the gas-phase DEA reaction YCl2Br + e⁻ → YClBr⁻ + Cl was studied in CCSD(T)//ωB97X-D3(BJ) (remark: not checked against measurements), where its thermochemical threshold at 0 K equals 3.60 eV.
the reaction NbH2(g) + e⁻ → NbH⁺(g) + H(g) + 2e⁻ was studied in PBE0-D3(BJ)//ωB97X-D3(BJ) (remark: not checked against measurements), where its thermochemical threshold at 0 K equals 9.71 eV.
the gas-phase dissociative ionization e⁻ + InMeEt → InMe⁺ + C2H5 + 2 e⁻ was studied in ωB97M-V//ωB97X-D3(BJ) (remark: not checked against measurements), where its thermochemical threshold at 0 K equals 8.30 eV.
the gas-phase ion-pair formation e⁻ + BH2(OMe) → BH(OMe)⁺ + H⁻ + e⁻ was studied in ωB97M-V//ωB97X-D3(BJ) (remark: not checked against measurements), where its thermochemical threshold at 0 K equals 9.93 eV.
Within r2SCAN-D4//ωB97X-D3(BJ), the gas-phase electron-impact dissociative ionization IrBr3 + e⁻ → Br⁺ + IrBr2 + 2e⁻ (remark: not checked against measurements) is found to have a thermochemical threshold at 0 K of 14.14 eV.
the reaction TaO2(g) + e⁻ → TaO⁺(g) + O(g) + 2e⁻ was studied in r2SCAN-D4//ωB97X-D3(BJ) (remark: not checked against measurements), where its thermochemical threshold at 0 K equals 14.89 eV.
the gas-phase electron-impact dissociative ionization IrFCl + e⁻ → F⁺ + IrCl + 2e⁻ was studied in PBE0-D3(BJ)//ωB97X-D3(BJ) (remark: not checked against measurements), where its thermochemical threshold at 0 K equals 22.03 eV.
C⁻ formation via the gas-phase ion-pair process CN + e → C⁻ + N⁺ + e (parent molecule: cyano radical) was studied in CCSD(T)//ωB97X-D3(BJ) (remark: not checked against measurements), where its thermochemical threshold at 0 K equals 20.80 eV.
the gas-phase dissociative electron attachment e⁻ + InMe3(SMe2) → InMe3⁻ + Me2S was studied in ωB97M-V//ωB97X-D3(BJ) (remark: not checked against measurements), where its thermochemical threshold at 0 K equals 0.34 eV.
Within PBE0-D3(BJ)//ωB97X-D3(BJ), the gas-phase dissociative ionization e⁻ + MgMe(OH) → MgMe⁺ + OH + 2 e⁻ (remark: not checked against measurements) is found to have a thermochemical threshold at 0 K of 11.18 eV.
Within r2SCAN-D4//ωB97X-D3(BJ), the gas-phase dissociative electron attachment e⁻ + Ni(dmamp) → Ni + dmamp⁻ (dmamp: 1-dimethylamino-2-methyl-2-propoxo) (remark: not checked against measurements; the double hybrid and the other functionals disagree; an electronic state is unsure) is found to have a thermochemical threshold at 0 K of 1.85 eV.
Within PBE0-D3(BJ)//ωB97X-D3(BJ), the gas-phase dissociative ionization e⁻ + MgCpH → MgCp⁺ + H + 2 e⁻ (remark: not checked against measurements) is found to have a thermochemical threshold at 0 K of 9.47 eV.
Within PBE0-D3(BJ)//ωB97X-D3(BJ), the gas-phase electron-impact dissociative ionization TeCl(SH) + e⁻ → Cl⁺ + Te(SH) + 2e⁻ (remark: not checked against measurements) is found to have a thermochemical threshold at 0 K of 15.58 eV.
the gas-phase dissociative electron attachment e⁻ + MoO2(Me-amd)2 → MoO2(Me-amd) + Me-amd⁻ (Me-amd: N,N'-dimethylacetamidinato) was studied in B2GP-PLYP-D3(BJ)//ωB97X-D3(BJ) (remark: not checked against measurements), where its thermochemical threshold at 0 K equals 1.47 eV.
Within PBE0-D3(BJ)//ωB97X-D3(BJ), the gas-phase ion-pair formation e⁻ + Ga(NCO)3 → Ga(NCO)2⁺ + NCO⁻ + e⁻ (remark: not checked against measurements) is found to have a thermochemical threshold at 0 K of 8.77 eV.
the gas-phase dissociative ionization e⁻ + InMe(iPr) → InMe⁺ + iPr + 2 e⁻ was studied in CCSD(T)//ωB97X-D3(BJ) (remark: not checked against measurements), where its thermochemical threshold at 0 K equals 8.13 eV.
dissociative ionization of gaseous Al(NH2)3 by electron impact to give Al(NH2)2 + NH2⁺ + 2 e⁻ was studied in r2SCAN-D4//ωB97X-D3(BJ) (remark: not checked against measurements), where its thermochemical threshold at 0 K equals 15.41 eV.
Within r2SCAN-D4//ωB97X-D3(BJ), the gas-phase dissociative electron attachment e⁻ + MoOFCl → MoOCl⁻ + F (remark: not checked against measurements; a ground state's spin is unsure) is found to have a thermochemical threshold at 0 K of 4.42 eV.
Within B2GP-PLYP-D3(BJ)//ωB97X-D3(BJ), the gas-phase ion-pair formation e⁻ + Mo(C4H6)(CO) → Mo(CO)⁻ + 1,3-C4H6⁺ + e⁻ (ligand: butadiene) (remark: not checked against measurements; the double hybrid and the other functionals disagree; a ground state's spin is unsure) is found to have a thermochemical threshold at 0 K of 11.40 eV.
Within PBE0-D3(BJ)//ωB97X-D3(BJ), the gas-phase dissociative ionization e⁻ + SiMe2I → SiMeI⁺ + CH3 + 2 e⁻ (remark: not checked against measurements) is found to have a thermochemical threshold at 0 K of 10.66 eV.
Within ωB97M-V//ωB97X-D3(BJ), the gas-phase dissociative ionization e⁻ + W(tBu)F5 → WF5 + tBu⁺ + 2 e⁻ (remark: not checked against measurements) is found to have a thermochemical threshold at 0 K of 8.28 eV.
Within ωB97M-V//ωB97X-D3(BJ), the gas-phase dissociative electron attachment e⁻ + Mg(tBu)Cl → Mg(tBu)⁻ + Cl (remark: not checked against measurements) is found to have a thermochemical threshold at 0 K of 3.85 eV.
Within ωB97M-V//ωB97X-D3(BJ), the gas-phase dissociative electron attachment e⁻ + Si(OMe)3(StBu) → Si(OMe)2(StBu)⁻ + OCH3 (remark: not checked against measurements) is found to have a thermochemical threshold at 0 K of 3.34 eV.
the gas-phase dissociative ionization e⁻ + In(MeCp)Me → In(MeCp) + CH3⁺ + 2 e⁻ was studied in B2GP-PLYP-D3(BJ)//ωB97X-D3(BJ) (remark: not checked against measurements), where its thermochemical threshold at 0 K equals 9.91 eV.